Compound	Case	Functional	Remark	Result
low-density non-crystalline InGaZnO4 (mass density 4.75 g/cm³)	In atom (neighbours O at 2.10, 2.13, 2.16, 2.25 and 2.39 Å; nearest metal Zn at 3.19 Å; 3.67 Å from the defect) at an O vacancy (charge +1; the missing O was bonded to 1 In, 1 Ga and 2 Zn; nearest metals Ga at 2.0 Å, In at 2.1 Å, Zn at 2.7 Å, Zn at 2.8 Å and In at 3.3 Å)	LAK on r2SCAN geometries	a learned potential made the glass; this form is never the stable one in HSE06	N_s↑ − N_s↓ in the atom's PAW sphere 0.025 electrons; p-orbital spin population in the atom's PAW sphere 0.021 electrons; d-orbital spin population in the atom's PAW sphere 0.009 electrons
amorphous multicomponent oxide with In, Ga and Zn cations in a mole ratio of 2:1:1	In atom (neighbours O at 2.09, 2.11, 2.16 and 2.28 Å; nearest metal Ga at 2.81 Å; 3.17 Å from the defect) with the most spin in its sphere at an O vacancy (charge +1; the missing O was bonded to 2 In, 1 Ga and 1 Zn; nearest metals Ga at 2.2 Å, Zn at 2.2 Å, In at 2.4 Å, In at 2.7 Å and In at 3.2 Å)	r²SCAN	a learned potential made the glass; this form is never the stable one in HSE06	N_s↑ − N_s↓ in the atom's PAW sphere 0.121 electrons; p-orbital spin population in the atom's PAW sphere 0.071 electrons; d-orbital spin population in the atom's PAW sphere 0.003 electrons
amorphous multicomponent oxide with In, Ga and Zn cations in a mole ratio of 2:3:1	In atom (neighbours O at 2.07, 2.08, 2.11, 2.14 and 2.19 Å; nearest metal Ga at 3.14 Å; 5.97 Å from the defect) at an O vacancy with one H 6.0 Å away (charge 0; as H on metal; the missing O was bonded to 1 In and 2 Ga; the metals nearest to the vacant site are In at 2.0 Å, Zn at 2.2 Å, Ga at 2.5 Å, Ga at 3.0 Å and In at 3.1 Å)	HSE06 on r2SCAN geometries	a learned potential made the glass; this form is never the stable one in HSE06	N_s↑ − N_s↓ in the atom's PAW sphere 0.001 electrons; p-orbital spin population in the atom's PAW sphere -0.001 electrons; d-orbital spin population in the atom's PAW sphere 0.000 electrons
amorphous multicomponent oxide with In, Ga and Zn cations in a mole ratio of 1:1:2	Ga atom (neighbours O at 1.82, 1.88 and 1.91 Å; nearest metal Zn at 2.89 Å; 4.85 Å from the defect) with the most spin in its sphere at an O vacancy (charge +1; the missing O was bonded to 2 Ga and 1 Zn; nearest metals Ga at 1.9 Å, Zn at 2.3 Å, Ga at 2.4 Å, Zn at 3.1 Å and Ga at 3.5 Å)	r²SCAN	a learned potential made the glass; this form is never the stable one in HSE06	N_s↑ − N_s↓ in the atom's PAW sphere 0.100 electrons; p-orbital spin population in the atom's PAW sphere 0.090 electrons; d-orbital spin population in the atom's PAW sphere 0.012 electrons
amorphous Ga-Zn oxide (Ga:Zn = 1:2)	Ga atom (neighbours O at 1.83, 1.84, 1.89 and 1.91 Å; nearest metal Zn at 3.09 Å; 4.34 Å from the defect) at an O vacancy with one H 2.1 Å away (charge 0; as H on metal; the missing O was bonded to 1 Ga and 3 Zn; the metals nearest to the vacant site are Ga at 1.7 Å, Zn at 2.1 Å, Zn at 2.4 Å, Zn at 2.4 Å and Zn at 3.3 Å)	r²SCAN	a learned potential made the glass; it may ionize in a larger cell; this form is never the stable one in HSE06	N_s↑ − N_s↓ in the atom's PAW sphere 0.007 electrons; p-orbital spin population in the atom's PAW sphere 0.004 electrons; d-orbital spin population in the atom's PAW sphere 0.001 electrons
amorphous Ga-Zn-O with Ga:Zn = 1:5	Zn atom (neighbours O at 1.92, 1.98, 2.02 and 2.06 Å; nearest metal Zn at 2.70 Å; 7.05 Å from the defect) at an O vacancy holding one H (charge 0; as H on metal; the missing O was bonded to 2 Ga and 1 Zn; nearest metals Ga at 1.9 Å, Ga at 2.1 Å, Zn at 2.5 Å, Zn at 2.8 Å and Zn at 2.8 Å)	r²SCAN	a learned potential made the glass; it may ionize in a larger cell; this form is never the stable one in HSE06	N_s↑ − N_s↓ in the atom's PAW sphere 0.002 electrons; p-orbital spin population in the atom's PAW sphere 0.000 electrons; d-orbital spin population in the atom's PAW sphere 0.000 electrons
amorphous In-Ga-O with In:Ga = 1:5	H atom (neighbours Ga at 1.54 Å (which has 3 O), Ga at 2.02 Å (5 O); nearest O at 2.32 and 2.46 Å) at an O vacancy holding one H (charge 0; as H on metal; the missing O was bonded to 3 Ga; nearest metals Ga at 1.9 Å, Ga at 1.9 Å, Ga at 2.5 Å, Ga at 3.3 Å and Ga at 3.5 Å)	HSE06 on r2SCAN geometries	a learned potential made the glass; this form is never the stable one in HSE06	N_s↑ − N_s↓ in the atom's PAW sphere 0.001 electrons
amorphous Ga-Zn oxide (Ga:Zn = 5:1)	O atom (neighbours Ga at 1.82 Å (which has 3 O), Ga at 1.82 Å (4 O), Zn at 2.17 Å (4 O); 2.9 Å from the defect) at an O vacancy with one H 2.3 Å away (charge 0; as H on metal; the missing O was bonded to 3 Ga; the metals nearest to the vacant site are Ga at 1.8 Å, Ga at 2.0 Å, Ga at 2.2 Å, Ga at 3.1 Å and Zn at 3.4 Å)	r²SCAN	a learned potential made the glass; this form is never the stable one in HSE06	N_s↑ − N_s↓ in the atom's PAW sphere 0.004 electrons; p-orbital spin population in the atom's PAW sphere 0.057 electrons
amorphous In-Ga-Zn oxide (In:Ga:Zn = 1:4:1)	O atom (neighbours Ga at 1.85 Å (which has 4 O), Ga at 1.90 Å (3 O), In at 2.14 Å (6 O); 2.48 Å from the defect) at an O vacancy with one H 2.3 Å away (charge 0; as H on metal; the missing O was bonded to 1 In and 2 Ga; the metals nearest to the vacant site are Ga at 1.7 Å, Ga at 2.0 Å, In at 2.2 Å, Zn at 3.1 Å and Ga at 3.2 Å)	LAK on r2SCAN geometries	a learned potential made the glass; this form is never the stable one in HSE06	N_s↑ − N_s↓ in the atom's PAW sphere 0.004 electrons; p-orbital spin population in the atom's PAW sphere 0.041 electrons
amorphous Ga-Zn-O with Ga:Zn = 1:1	Zn atom (neighbours O at 1.90, 1.99, 2.01 and 2.07 Å; nearest metal Zn at 2.81 Å; 4.48 Å from the defect) at an O vacancy holding one H (charge 0; as H on metal; the missing O was bonded to 2 Ga and 1 Zn; nearest metals Ga at 1.8 Å, Ga at 1.8 Å, Ga at 3.5 Å, Zn at 3.6 Å and Zn at 3.6 Å)	LAK on r2SCAN geometries	a learned potential made the glass; this form is never the stable one in HSE06	N_s↑ − N_s↓ in the atom's PAW sphere 0.003 electrons; p-orbital spin population in the atom's PAW sphere 0.002 electrons; d-orbital spin population in the atom's PAW sphere 0.001 electrons
amorphous multicomponent oxide with In, Ga and Zn cations in a mole ratio of 1:2:1	Ga atom (neighbours O at 1.94, 1.94, 2.00 and 2.09 Å; nearest metal Zn at 2.90 Å; 1.97 Å from the defect) with the most spin in its sphere at an O vacancy with two H 2.4 and 2.7 Å away (charge +1; as H2; the missing O was bonded to 1 In, 1 Ga and 1 Zn; the metals nearest to the vacant site are Ga at 2.0 Å, Zn at 2.0 Å, In at 2.9 Å, Ga at 3.1 Å and Ga at 3.2 Å)	LAK on r2SCAN geometries	a learned potential made the glass; this form is never the stable one in HSE06	N_s↑ − N_s↓ in the atom's PAW sphere 0.107 electrons; p-orbital spin population in the atom's PAW sphere 0.104 electrons; d-orbital spin population in the atom's PAW sphere 0.006 electrons
amorphous In-Ga oxide (In:Ga = 1:2)	Ga atom (neighbours O at 1.85, 1.93, 1.97 and 1.98 Å; nearest metal Ga at 2.68 Å; 2.09 Å from the defect) at an O vacancy holding one H (charge 0; as H on metal; the missing O was bonded to 4 Ga; nearest metals Ga at 1.7 Å, Ga at 2.0 Å, Ga at 2.1 Å, Ga at 2.1 Å and Ga at 3.3 Å)	LAK on r2SCAN geometries	a learned potential made the glass; this form is never the stable one in HSE06	N_s↑ − N_s↓ in the atom's PAW sphere 0.041 electrons; p-orbital spin population in the atom's PAW sphere 0.057 electrons; d-orbital spin population in the atom's PAW sphere 0.018 electrons